Q: What does DFT (r2SCAN) give for BaCaLa2O5 in Immm?
A: The m_e* is 0.80 m₀.

Q: What does SOGGA11 give for Ge2SiC in P-4m2 (at 12 GPa)?
A: The density of electronic states g(E) within roughly 0.2 eV on either side of the Fermi level is 0.098 states/eV per atom.